Calculated properties

When the gas-phase ion-pair formation e⁻ + GaCl2(OH) → GaCl2⁺ + OH⁻ + e⁻ is calculated with r2SCAN-D4//ωB97X-D3(BJ) (remark: not checked against measurements), the thermochemical threshold energy at 0 K is 10.74 eV. We ran binary-encounter-Bethe (BEB) theory on Hartree-Fock orbitals with an ωB97M-V threshold on gaseous HfCp(NH2) (name: amido(cyclopentadienyl)hafnium) (remark: not checked against measurements; Hartree-Fock's electronic state may differ from DFT's; spin-contaminated) and found that its total electron-impact ionization cross section at 8 eV is 0.876 Å², its total electron-impact ionization cross section at 10 eV is 2.07 Å², its total electron-impact ionization cross section at 12 eV is 3.68 Å², its total electron-impact ionization cross section at 15 eV is 5.83 Å², its total electron-impact ionization cross section at 20 eV is 9.64 Å² and its total electron-impact ionization cross section at 30 eV is 14.8 Å². When Au_S in free-standing monolayer 1T-HfS2 is calculated with rev-vdW-DF2, the most stable charge with Fermi level in mid gap is 1 e. When the reaction Mo(CO)6 → Mo(CO)5* + CO on model SiOCH: methylated a-SiO2, 2.8 Si-CH3 nm⁻², 1.4 OH nm⁻² (surface cell area 1.45 nm²) is calculated with r2SCAN+rVV10 (remark: one patch of a glass that a learned potential made; the slab may have a lower form), the length of the new Mo-O bond in the product is 2.44 Å. We ran optB88-vdW//rev-vdW-DF2 on the reaction cyclo[C(CH2CH3)CH2CHCHCHCH]* → PhEt* + H* on Mo(111) (PhEt: ethylbenzene) (remark: not checked against measurements) and found that its reaction energy (each species adsorbed separately) is -0.45 eV. We ran r2SCAN+rVV10 on t-phase Hf0.5Zr0.5O2 (P42/nmc) doped with 3.12% Y (cation-site basis) and 1.56% H (anion-site basis) (σ = 0, single SQS configuration, Zr16Hf15YO63H) and found that its density is 8.139 g/cm³ and its effective polar phonon frequency is 179 cm-1. When a Cl atom (in CH3Cl2Si; bonded to Si) of reacted SiMeCl3 (split into CH3Cl2Si (on Ir) and Cl (on Ir)) on pristine iridium (111) substrate (adsorption density 0.98 nm⁻²) is calculated with PBEsol ΔSCF on r2SCAN+rVV10 geometries (remark: not checked against measurements; other products may be lower), the core-level Cl 2p3/2 binding-energy shift (relative to Cl bonded to Si in gaseous SiMeCl3, after adding the adsorbate-free surface's work function) is -1.92 eV. We ran r2SCAN+rVV10 on the W/o-Hf0.5Zr0.5O2/W stack in short circuit ((001)-oriented Pca2_1 film, (110)-oriented metal) (8 cation planes thick, ordered alloy, bcc W strained to fit the film, abrupt single-domain model, polarization counted from cubic fluorite, with 1/6 O removed for each outermost cation at its top interface, polarized away from the top interface) (remark: not checked against measurements) and found that its out-of-plane polarization in the film's middle as a share of the bulk's is 108 %. We ran HISS on Cl_C in 4H-silicon carbide (P63mc, No. 186) (hexagonal C site, spin moment 1 μB in charge state +2 and 0 μB in charge state +1) (remark: the spin is unsure; this method missed its lab check) and found that its transition level above valence band (+2/+1) is 2.62 eV and its transition level below conduction band (+2/+1) is 1.06 eV. When a surface Hf atom (bonded to 6 O, and to F of the adsorbate; 1.1 Å below the adsorbate-free surface's top heavy atom; one of 2 alike) beside intact adsorbed MoF6 on bare monoclinic HfO2(-111) (coverage 0.76 per nm²) is calculated with r2SCAN+rVV10 (remark: at best metastable, as a reacted form is lower), the shortest bond length Hf-O is 2.03 Å, the longest bond length Hf-O is 2.28 Å and the bond length Hf-F (to the adsorbate) is 2.24 Å. When Zr2PbC (P63/mmc) (r2SCAN structure) is calculated with r2SCAN, the product ρλ of resistivity and mean free path (constant mean free path, along a) is 10.8 ×10⁻¹⁶ Ω m², the product ρλ of resistivity and mean free path (constant mean free path, along c) is 35.0 ×10⁻¹⁶ Ω m² and the product ρλ of resistivity and mean free path (constant mean free path, from the conductivity's mean over directions) is 14.0 ×10⁻¹⁶ Ω m². We ran ωB97M-V//ωB97X-D3(BJ) on the gas-phase ion-pair formation e⁻ + InHCl2 → InHCl⁺ + Cl⁻ + e⁻ (remark: not checked against measurements) and found that its thermochemical threshold energy at 0 K is 7.72 eV. We ran r2SCAN+rVV10 on GaN (wurtzite), Zn content 8.33% and Ti content 8.33% of cation sites ((0001) film, εxx = εyy = -2%, single SQS cell (Ga40Zn4Ti4N48)) (remark: not checked against measurements) and found that its longitudinal sound speed along c at open circuit is 8.15 km/s. When the dissociation of adsorbed cyclo[C(CH3)(SiCl3)CHCHCHCH] into adsorbed MeCp and SiCl3 on the Si-terminated (011) surface of PtSi (lattice parameters b < a < c) is calculated with rev-vdW-DF2 (remark: this method missed its lab check; further bonds break past the saddle), the activation barrier from the adsorbed reactant is 2.00 eV and the energy of the transition state relative to the gas-phase reactant is 0.17 eV. When CO2 on the Ni/Si-terminated NiSi(010) surface (b < a < c setting) is calculated with r2SCAN+rVV10//rev-vdW-DF2 (remark: the same calculation in rev-vdW-DF2 missed its lab check), the adsorption energy (negative if bound) is -1.31 eV and the formation energy (against H2O(g), CH4(g) and H2(g)) is 1.01 eV. We ran r2SCAN on HSE06 geometries on Fe_Ga in wurtzite gallium(III) nitride (charge -1, spin 2, about Cs symmetry, nucleus: Fe with 4 N at 2.03 to 2.06 Å, part of the defect and with the most spin) (remark: transition-metal guests' couplings missed their lab check; the orbital term is left out, and may be large) and found that its isotropic ⁵⁷Fe hyperfine coupling a is -10.4 MHz and its axial ⁵⁷Fe hyperfine coupling b (A∥ = a + 2b) is 5.28 MHz. When an O vacancy with added 2 H near the interface of SiO2 on the polar faces of 4H-SiC (0.9 Å into the amorphous SiO2 from interface 1, the Si face, (0001), of 4H-SiC against SiO2) is calculated with HISS (remark: one site in one model; the passivant doesn't stay bonded at the defect; the same calculation in HSE06 missed its lab check), the transition level above valence band of 4H-SiC (+2/0) is 1.34 eV. When the aqueous equilibrium [Ba(H2O)9]²⁺ + C2H6O7P2²⁻ ⇌ [Ba(C2H6O7P2)(H2O)6] + 3 H2O (ligand, in any protonation state: 1-hydroxyethane-1,1-diphosphonate) is calculated with ωB97M-V/SMD//B3LYP-D4 with 12 explicit outer waters (remark: this method missed its lab check; the method's mean absolute error on like measurements is 1.8 log units), the log10 of the binding constant at 25 °C is 0.7 and the standard Gibbs energy of reaction at 25 °C is -3.9 kJ/mol. We ran ωB97M-V//ωB97X-D3(BJ) on the gas-phase dissociation Ru(allyl)⁺ → Ru + allyl⁺ (remark: not checked against measurements; an atom's spin-orbit lowering may be too small) and found that its dissociation energy at 0 K is 4.30 eV. We ran rev-vdW-DF2//r2SCAN+rVV10 on the reaction [C3H7O]* + HfCp(NMe2)3 → NMe2* + [C3H7O]Hf(C5H5)(NMe2)2 (HfCp(NMe2)3 = (cyclopentadienyl)tris(dimethylamido)hafnium) at a full inhibitor layer of isopropanol (bound by iPrOH → C3H7O* + ½ H2; 3.8 per nm²) on clean (0001) surface of ruthenium (surface cell area 1.57 nm²) (remark: not checked against measurements) and found that its reaction energy (from the separated reactants to the adsorbed products) is -0.73 eV. We ran ωB97M-V//ωB97X-D3(BJ) on gaseous Ni(CO)2(SMe2) (name: dicarbonyl(dimethyl sulfide)nickel) and found that its change in the cation's energy on relaxing from the neutral's geometry is -0.62 eV. We ran LC-ωPBE-D3(BJ)/SMD//B3LYP-D4 on the aqueous cleavage of the Si-O bond of Si(OSiH3)2F-OSiH3 (a cluster model of SiO2) by H2PO4⁻ (3 further explicit waters, etchant at 1 mol/L, associative path) (remark: this method missed its lab check; the change with temperature is unreliable) and found that its log10 of the Eyring rate per bond in s⁻¹ (80 °C, 1 mol/L of etchant) is 5.9 and its log10 of the Eyring rate per bond in s⁻¹ (160 °C, 1 mol/L of etchant) is 5.3. When the reaction 9 CoSi2(s) + CoCp(CO)2(g) → 10 CoSi(s) + SiO2(s) + 7 SiC(s) + 5/2 H2(g) is calculated with RPBE//rev-vdW-DF2 (remark: this method missed its lab check, putting depositions too far uphill), the electronic reaction energy is -6.83 eV, the reaction free energy with each gas at 1 bar (200 °C) is -7.10 eV, the reaction free energy with each gas at 1 bar (300 °C) is -7.07 eV and the reaction free energy with each gas at 1 bar (400 °C) is -7.01 eV. We ran r2SCAN on a nearest-neighbor N_O–N_O pair in α-aluminum oxide (R-3c, No. 167) (charge +2, C1 symmetry, local vibrational mode: the only one, mainly a stretch of N-N) (remark: its lab check passed, but had no case like this) and found that its isotope shift of the harmonic wavenumber (¹⁵N in place of ¹⁴N at both of the defect's N) is -45.6 cm-1. We ran dielectric-dependent range-separated hybrid r2SCAN on free-standing 2H-WS2 monolayer with Y at the W site (remark: such values missed their lab check) and found that its transition level above valence band (-1/-2) is 2.39 eV, its transition level below conduction band (-1/-2) is 0.54 eV and its transition level relative to the vacuum level (-1/-2) is -4.04 eV. We ran PBE0-D3(BJ)//ωB97X-D3(BJ) on electron-impact ion-pair formation from gas-phase Cd(OH)2 yielding Cd(OH)⁺ and OH⁻ (remark: not checked against measurements) and found that its thermochemical threshold energy at 0 K is 10.14 eV. When the nonpolar orthorhombic Pbcn polymorph of HfO2 at cation fractions of 6.25% Lu and 6.25% Ta (σ = 0, single SQS configuration, Hf28Lu2Ta2O64) is calculated with LDA (remark: not checked against measurements), the shortest edge of the pseudocubic cell is 4.884 Å, the middle edge of the pseudocubic cell is 5.151 Å and the longest edge of the pseudocubic cell is 5.651 Å. We ran r2SCAN + Landauer transport on the hcp Ru(0001) / 4 atomic planes of fcc Ir(111) / hcp Ru(0001) junction (listed from the bottom up, strained by up to 0.4%, close-packed rows parallel) (remark: this method missed its lab check on sharp joins of pure metals; an idealized interface) and found that its specific resistance is 0.293 fΩ m², its mean electron reflection probability is 32.6 % and its Landauer conductance per area is 1.116 ×10¹⁵ S/m². When a parallel bilayer of CdI2-type PbCl2 on InSe midway between AbbA BcA and AbbA CaB stacking (atomic planes listed from the bottom, A/B/C for anions, layers strained to share one in-plane unit cell) is calculated with LDA (remark: not checked against measurements), the energy relative to AbbA BcA stacking is 14.59 meV per unit cell, the interlayer spacing between the facing atomic planes is 2.957 Å and the electrostatic potential step (vacuum above minus below) is 62.7 mV. When an F atom (bonded to Ti of the surface) of the adsorbed product of the step MoF6 → MoF5* + F* on pristine TiN(100) (adsorption density 0.86 nm⁻²) is calculated with PBEsol ΔSCF on r2SCAN+rVV10 geometries (remark: its lab check passed, but had no case like this; the program warned about the relaxation's electronic state; may be in another magnetic state; the product may have lower forms), the core-level F 1s binding energy (from the Fermi level, calibrated to one measured line) is 683.60 eV. When a freestanding 4.01-nm-thick (111)-oriented thin film of scandium trialuminide (Al3Sc) (Pm-3m, No. 221) (17 ML thick) is calculated with RPBE on rescaled r2SCAN geometries, the density of states at the Fermi level is 0.357 states/(eV atom). We ran r2SCAN on an O atom (bonded to 1 In and 2 Ga; 3.38 Å from the defect) at an O vacancy holding one H (charge -1; as H on metal; the missing O was bonded to 1 In, 1 Ga and 2 Zn; nearest metals Ga at 1.7 Å, Zn at 1.9 Å, In at 2.4 Å, Zn at 2.5 Å and Ga at 3.5 Å) in amorphous InGaZnO4 quenched at 3 K/ps (remark: such values missed their lab check; a learned potential made the glass; it may ionize in a larger cell; metals trap two of the electrons, and in HSE06 such forms are almost never as stable as charge +1) and found that its quadrupole coupling C_Q of ¹⁷O is 4.30 MHz and its field-gradient asymmetry η is 0.18.